Calculated properties

orthorhombic Y4Sb3Se in Cmmm, #65 | r2SCAN meta-GGA | spin polarisation of the current, negative for the minority spin: 0.00 % | lowest plasma frequency of any direction: 3.55 eV | highest plasma frequency of any direction: 3.59 eV | resistivity times mean free path: 29.2 10⁻¹⁶ Ω m² | resistivity times mean free path, along the best axis: 28.7 10⁻¹⁶ Ω m² | resistivity times mean free path, along the worst axis: 29.6 10⁻¹⁶ Ω m²
hexagonal BaBi2O(BO3)2 in P63/m, #176 | r2SCAN+rVV10 | magnetic moment: 0.00 μB per atom
monoclinic SrPbGeO5 in C2/c, #15 | r2SCAN meta-GGA | formation energy: -1.95 eV per atom
PbNbO3 in Imma, (130) surface | r2SCAN meta-GGA | ionization energy: 4.16 eV
Cu2ScSe3 in C2/m, (10-1) surface | r2SCAN meta-GGA | surface energy: 0.32 J/m²
rhombohedral Ti2In2N in R-3m, #166 | Meep, on r2SCAN | contrast of the mask's dense lines: 92.9 % | mask's difference in best focus between two pitches: 11.5 nm
β-NaFeO2-type zinc germanium nitride | r2SCAN meta-GGA | lattice thermal conductivity in its best direction at 300 K by the Boltzmann equation in r2SCAN: 66.41 W/(m K)
rhombohedral Y3MoO6 in R-3, #148, temperature: 300 | Boltzmann equation in PET-OMat, on a structure that the potential relaxed and DFT didn't (remark: without scattering by spins) | mean lattice thermal conductivity at 300 K by the Boltzmann equation in a learned potential: 12.92 W/(m K) | lattice thermal conductivity in its best direction at 300 K by the Boltzmann equation in a learned potential: 13.41 W/(m K) | lattice thermal conductivity in its worst direction at 300 K by the Boltzmann equation in a learned potential: 11.92 W/(m K) | ratio of the best direction's lattice thermal conductivity to the worst's at 300 K by the Boltzmann equation in a learned potential: 1.13 | mean lattice thermal conductivity with one isotope of each element at 300 K by the Boltzmann equation in a learned potential: 12.99 W/(m K) | lattice thermal conductivity along a at 300 K by the Boltzmann equation in a learned potential: 13.41 W/(m K)
La5IrS4 in I4/m | r2SCAN meta-GGA | root-mean-square Fermi velocity: 2.34 10⁵ m/s | plasma frequency along a: 2.09 eV | plasma frequency along b: 2.09 eV | plasma frequency along c: 2.50 eV
sillimanite (Al2SiO5), temperature: 300 | Boltzmann equation in r2SCAN | mean lattice thermal conductivity in r2SCAN at 300 K: 18.79 W/(m K) | lattice thermal conductivity in its worst direction at 300 K by the Boltzmann equation in r2SCAN: 13.27 W/(m K) | ratio of the best direction's lattice thermal conductivity to the worst's at 300 K by the Boltzmann equation in r2SCAN: 2.18 | mean width of the phonons, as a share of their frequency, at 300 K by the Boltzmann equation in r2SCAN: 0.85 % | share of the lattice thermal conductivity that is tunnelling between modes at 300 K by the Boltzmann equation in r2SCAN: 4.07 %; vs observed: thermal conductivity = 9.1 W/(m K) (sillimanite, 293 K)
tetragonal ZnInGaSe4 in I-4, #82 | r2SCAN+rVV10 | Debye mean of the sound speeds: 2.31 km/s | highest sound speed in any direction: 4.14 km/s | lowest sound speed in any direction: 1.50 km/s | acoustic impedance of a polycrystal: 20.0 MRayl | least lattice thermal conductivity at 300 K by Cahill's model: 0.49 W/(m K)
monoclinic Ga2Te5 (digallium pentatelluride) in C2/m, #12 | r2SCAN+rVV10 | volume: 32.0 Å³ per atom
sarcopside ferrous phosphate | r2SCAN+U (remark: without LO-TO splitting) | highest zone-center phonon: 1135 cm⁻¹
monoclinic AgCdAlTe3 in Cm, #8 | HSEsol | magnetic moment: 0.00 μB per atom
orthorhombic NaSnI3 in Cmc21, #36 | HSE06+D3 | magnetic moment: 0.00 μB per atom
rock-salt HfC in Fm-3m | r2SCAN, intrinsic part, bands filled at 300 K | spin Hall conductivity in r2SCAN with the spin along its own flow: 0 ħ/e S/cm | spin Hall conductivity in r2SCAN: -450 ħ/e S/cm
monoclinic La2BiO5 in P21/c, #14 | r2SCAN meta-GGA (remark: only rough, in a semimetal) | ratio of the second-greatest to the greatest of the three principal plasma energies: 0.42
La2GeTe4 in C2/m, (100) surface | r2SCAN+rVV10 | ionization energy: 5.44 eV
monoclinic TbS2 (terbium disulfide) in P21/c, #14, gap: HSE06, wavelength: 633, thickness: 500 | r2SCAN+rVV10 with independent particles and HSE06's gap, where absorption reaches 1 per μm (remark: by direct transitions alone, 1.63 eV above the indirect gap) | photon energy at which absorption reaches 1 per μm: 2.62 eV
monoclinic Lu2ZrO5(40-1) surface in C2/m, #12 | r2SCAN meta-GGA | surface energy: 0.82 J/m²
6H-silicon carbide(20-21) surface in P63mc, #186 | r2SCAN meta-GGA (remark: may be polar) | surface energy: 3.57 J/m²; vs observed: SiC (hexagonal, P63mc): mean surface energy = 3 J/m²
monoclinic La5S7 in C2/m, #12 | r2SCAN meta-GGA | least plasma energy over polarisations: 0.87 eV | ratio of the second-greatest to the greatest of the three principal plasma energies: 0.50 | share of sunlight that a flat surface absorbs: 79 % | transmittance of daylight through a film 10 nm thick: 85 % | plasmonic quality −ε1/ε2 at 633 nm: 0.00 | reflectance at 633 nm: 17 %
orthorhombic HgGeN2 in Pna21, #33 | r2SCAN meta-GGA | bulk modulus: 157 GPa
tetragonal Ga2GeTe in I-42d, #122 | G0W0 with spin-orbit coupling | theoretical band gap: 0.90 eV